First-principles data

1. amorphous In-Ga-Zn oxide (In:Ga:Zn = 4:1:1), 11 O atoms (those within 4 Å of the defect) at interstitial H (charge -1; as H on metal; nearest metals Zn at 1.7 Å, In at 1.9 Å, In at 3.1 Å, Zn at 3.2 Å and In at 3.2 Å): r²SCAN (remark: not checked against measurements; a learned potential made the glass; usually not the lowest form at this charge; without the cell's charged background, about 0.2 eV higher per unit of positive charge) mean initial-state O 1s core-level shift (CLS) in binding energy vs. the same atoms without the defect 0.06 eV
2. α-aluminium oxide in R-3c, C_O-Cu_i pair, charge +1, spin 1, about C1 symmetry, nucleus: Al with 5 O at 1.84 to 2.04 Å and 1 C at 2.02 Å, 2.02 Å from the atom with the most spin: r²SCAN on HSE06 geometries (remark: the isotropic part lacks core polarization) isotropic hyperfine parameter a for ²⁷Al 17.6 MHz, b(²⁷Al) = (A∥ − A_iso)/2 2.96 MHz
3. subsurface interstitial H under the Al/Ru-terminated RuAl(110) surface, 1.3 H atoms/nm², most stable site up to 2.15 Å deep: r²SCAN+rVV10 on rescaled rev-vdW-DF2 geometries (remark: the same calculation in rev-vdW-DF2 missed its lab check on pure metals; the slab may have a lower magnetic state) absorption energy of H relative to ½ H2(g) (negative = exothermic) 0.30 eV, energy relative to adsorbed H 1.10 eV
4. freestanding (11-20)-oriented film of wurtzite GaN (P63mc, 10 cation layers thick), H2O uptake: 3 per 29 Å² per face: r²SCAN+rVV10 (remark: not checked against measurements) surface stress fxx (x along the 5.19 Å cell edge, tensile > 0) 1.23 N/m, surface stress perpendicular to the 5.19 Å cell edge (tensile positive) 0.31 N/m, absolute off-diagonal component of the surface stress tensor, with one axis along the 5.19 Å cell edge 0.43 N/m
5. Si0.5Ge0.5(100)(2×1) with one F per dimer atom, etch step (*Ge)2(*SiF)GeF + F2(g) → (*Ge)(*SiF)GeF2 + *GeF (F2 breaking the Ge-Ge back bond), 1.22 nm² slab cell: HSE06-D3(BJ)//r²SCAN+rVV10 (remark: not checked against measurements; one random arrangement of the alloy) initial-state adsorption energy E_ads (negative values indicate binding) -0.04 eV
6. bare Rh(111), band of the umbrella of CH3 bonded to N (mixed with the antisymmetric deformation of CH3 bonded to Si; 2 modes per cell) at the reacting site after the step SiMe3(NMe2) → SiMe3* + NMe2*, 1.0 nm² cell: r²SCAN+rVV10 (remark: such values missed their lab check in r2SCAN+rVV10; the product may have lower forms) intensity-weighted band center in the harmonic approximation 1433 cm-1, harmonic frequency ω of the deuterated analog (D for H) 1036 cm-1
7. a-GaZnO (Ga:Zn = 2:1), Ga atom (neighbours O at 1.81, 1.83, 1.84 and 1.89 Å; nearest metal Ga at 3.01 Å; 4.98 Å from the defect) at an O vacancy holding one H (charge 0; as H on metal; the missing O was bonded to 2 Ga and 1 Zn; nearest metals Ga at 1.7 Å, Ga at 1.9 Å, Zn at 2.0 Å, Zn at 3.1 Å and Ga at 3.3 Å): LAK on r²SCAN geometries (remark: not checked against measurements; a learned potential made the glass; it may ionize in a larger cell; the isotropic part lacks core polarization; this form is never the stable one in HSE06) ⁶⁹Ga Fermi-contact hyperfine constant 164 MHz, smallest-magnitude principal value of the ⁶⁹Ga hyperfine tensor 160 MHz, ⁶⁹Ga hyperfine tensor eigenvalue of second-largest magnitude 160 MHz, gallium-69 principal hyperfine parameter A of largest magnitude 173 MHz
8. diamond cubic Si in Fd-3m, vacancy of Si next to interstitial Li, charge +1, spin 1, about C3v symmetry, nucleus: Si with 3 Si at 2.32 to 2.35 Å and 1 Li at 2.48 Å, with the most spin, mean of 3 alike: HSE06 (remark: the isotropic part lacks core polarization) ²⁹Si isotropic hyperfine coupling constant -45.0 MHz, anisotropic ²⁹Si hyperfine constant b (A∥ = a + 2b) -24.2 MHz
9. the reaction Ni(tmeda)Cl2* + AlH3* → Ni(tmeda)Cl* + AlH3Cl* on Al-terminated Ni2Al3(10-11), tmeda: tetramethylethylenediamine: rev-vdW-DF2 (remark: this method puts whole depositions too far uphill) reaction energy at infinite separation of the adsorbed species -0.40 eV
10. amorphous InGaZnO4 capped with amorphous SiO2 (model no. 2), O atom (bonded to 1 Ga at 2.05 Å, 2 Zn at 2.05 to 2.13 Å and 1 In at 2.09 Å; 2.9 Å from the defect's centre; 6.2 Å into the amorphous InGaZnO4 from the interface) at an O vacancy with added F (charge +1; 3.5 Å into the amorphous InGaZnO4 from the interface) in a stack: r²SCAN ΔSCF on HSE06 geometries (remark: atoms' shifts narrowly missed their lab check; one small model of the interface) O 1s XPS peak shift toward higher binding energy from the average position inside the amorphous InGaZnO4 before the defect is introduced 0.08 eV
11. the transition state of the gas-phase oxidative addition Ru(CH2CHCH2)2 + CH3CH2I → Ru(CH2CHCH2)2(C2H5)I, singlet path: ωB97X-D3(BJ) distance between the C and I atoms of the bond being broken 2.22 Å, MBO(C–I) for the breaking bond 0.86, incipient Ru–C bond distance 2.24 Å, Ru–C Mayer bond order (forming bond) 0.32, incipient Ru–I bond distance 2.71 Å, Ru–I Mayer bond order (forming bond) 0.49
12. first intermediate in the aqueous cleavage of the Si-O bond of Si(CH3)(OH)2-OSiH3 (a cluster model of a low-k organosilicate) by water, 2 further explicit waters, in pure water, associative path; at this point: adduct: B3LYP-D4/C-PCM length of the Si–O bond to the leaving group 1.802 Å
13. aqueous cleavage of the Si-N bond of the silicon oxynitride cluster model Si(OSiH3)2(NH2)-NHSiH3 by HF with H3PO4, with 3 extra waters treated explicitly, 1 mol L⁻¹ preassembled etchant, via an associative path other than the lowest path identified: r²SCAN-D4/SMD//B3LYP-D4 (remark: this method missed its lab check; a structure keeps a stray imaginary mode; ωB97M-V's Si-N barriers are far below those from measured etch rates) ΔG‡(25 °C, largest rise from reactants or any earlier minimum) 70.5 kJ mol⁻¹
14. protolysis MoOCl3 + CH3CH(CH3)OH → MoO(CH3CH(CH3)O)Cl2 + HCl (gas phase): transition-state theory with Eckart tunneling on PBE0-D3(BJ)//ωB97X-D3(BJ) (remark: the same calculation in ωB97M-V missed its lab check on rates; overstated, as the saddle lies below the reactants) decadic logarithm of the reaction rate constant in cm³ per molecule per second at 100 °C in the high-pressure limit -13.1, decadic logarithm of the reaction rate constant in cm³ per molecule per second at 200 °C in the high-pressure limit -13.7, decadic logarithm of the reaction rate constant in cm³ per molecule per second at 300 °C in the high-pressure limit -14.1, decadic logarithm of the reaction rate constant in cm³ per molecule per second at 400 °C in the high-pressure limit -14.3
15. (101)-oriented alpha-cristobalite SiO2 with 4.9 Q3 Si-OH surface sites per nm², band of the O-H stretch of weakly hydrogen-bonded OH bonded to Si (the lower in wavenumber of 2 such; one mode per cell) at the reacting site before the step O-SiMe3* + SiCl4 → O-SiCl3* + SiMe3Cl (earlier: SiMe3(NMe2) binds at O-H and loses NMe2 as HNMe2), 1.6 nm² per periodic cell: r²SCAN+rVV10 (remark: not checked against measurements) IR intensity per cell from the dynamic dipole normal to the surface 15 km/mol
16. zinc telluride, Co_Zn defect, spin-polarized, total moment 3 μB at charge state 0 and 2 μB at charge state -1: r²SCAN ΔQ (0/-1) 2.77 amu^½ Å, maximum atomic displacement between charge states 0 and -1 0.14 Å
17. initially bare bixbyite Y2O3(111), after adsorbing 9.3 HCl per nm², 1.94 nm² cell: r²SCAN+rVV10 (remark: a rebuilt layer, which a real surface needn't reach; from a provisional projection) mean Cl-Y ICOHP for added chlorine bonded to 3 Y -2.44 eV, ICOBI_avg (Cl–Y) for added Cl with 3 Cl–Y bonds 0.35
18. indium(III) phosphide, Sn_In-Vac_In pair, charge -2, atom: Sn with 4 P at 2.49 to 2.55 Å, part of the defect: r²SCAN ΔSCF (remark: such values missed their lab check, which had only other elements; one k-point can split like atoms by about 0.3 eV) Sn 3d BE shift referenced to the tin-on-indium defect with charge +1 -0.88 eV, initial-state Sn 3d binding-energy shift with respect to the Sn_In defect with charge +1 -0.88 eV, final-state relaxation contribution to the Sn 3d BE shift (reference: Sn on the In sublattice at charge +1) 0.00 eV
19. 4H-silicon carbide, defect pair of antisite Si on the C sublattice and Si-site vanadium, 4H polytype, charge -1, spin 1, on the quasi-cubic site of C and the quasi-cubic site of Si, about C3v symmetry, nucleus: V with 4 C at 2.00 to 2.42 Å and 4 Si at 2.28 to 2.65 Å, part of the defect and with the most spin: HSE06 net unpaired spin inside the atomic Voronoi polyhedron 1.720 electrons, s-projected spin magnetization within the atom's PAW sphere 0.015 electrons, l = 1 component of the spin population in the atom's PAW sphere 0.010 electrons, d-orbital spin population in the atom's PAW sphere 1.641 electrons
20. rhombohedral LN in R3c, Rh_Li defect: r²SCAN with HSE06 band edges (remark: a further charge may be stable) highest stable charge state 5 e, lowest stable net charge -2 e
21. dissociation of adsorbed SiH2I2 into SiH2I* and I* on Si-terminated MoSi2(112) (tetragonal phase) bearing 9.7 CO per nm², slab cell with a surface area of 1.24 nm²: optB88-vdW//rev-vdW-DF2 (remark: the same calculation in rev-vdW-DF2 missed its lab check on clean surfaces' barriers; the surface itself rearranges; the layer rearranges into a lower form than its reference; an adsorbed state may be short-lived; the layer has a lower arrangement that the search missed; the barrier may be too high, as the path starts above the reactants' lowest state; counts from the reactant's rearranged layer; the top may be too high, as its layer is in a higher form than the reactant's; may include a further rebuilding of the surface) ETS − EIS, with the adsorbed reactant as initial state 2.07 eV
22. gas-phase protolysis Cu(dmap)2 + HCOOH → Cu(HCOO)(dmap) + Hdmap, Hdmap: 1-dimethylamino-2-propanol, dmap: 1-dimethylamino-2-propoxide: collision-limit rate theory on PBE0-D3(BJ)//ωB97X-D3(BJ) (remark: the same calculation in ωB97M-V missed its lab check on rates; no saddle was found, and the real rate may be far lower) upper bound on log10(k∞/cm³ molecule⁻¹ s⁻¹) at 100 °C -9.5, upper bound on log10(k∞/cm³ molecule⁻¹ s⁻¹) at 200 °C -9.4, upper bound on log10(k∞/cm³ molecule⁻¹ s⁻¹) at 300 °C -9.4, upper bound on log10(k∞/cm³ molecule⁻¹ s⁻¹) at 400 °C -9.3
23. AlH(CH3)2* → Al(CH3)2* + H* on the Al-terminated NiAl(100) surface: RPBE//rev-vdW-DF2 ETS − EIS, with the adsorbed reactant as initial state 0.42 eV, apparent activation energy relative to the gas-phase reactant -1.05 eV
24. the reactant complex of the gas-phase abstraction Pt(acac)2 + Cl → Pt(CH3C(O)CHC(CH2)O)(acac) + HCl, doublet; acac: acetylacetonate: ωB97X-D3(BJ) r_C–H (bond cleaved in the reaction) 1.10 Å, MBO of the C–H bond that breaks in the reaction 0.95, chlorine–hydrogen distance for the bond that the reaction forms 4.52 Å, MBO(Cl–H) for the bond formed during the reaction 0.00